Simulation summary

PBEsol ΔSCF on r²SCAN+rVV10 geometries gives a C atom (in C4F6; bonded to 2 F and C) of reacted hexafluorobutadiene (inserted into a surface Si-O bond) on dried amorphous SiO2, with strained, exposed Si and 1.4 free OH per nm² (coverage 0.69 per nm²) (remark: not checked against measurements; one small patch, and a learned potential made the glass; the surface is metastable, as it has a lower form; other products may be lower) a ΔEB(C 1s) relative to C coordinated by 2 F and one C in C4F6 gas of -0.66 eV.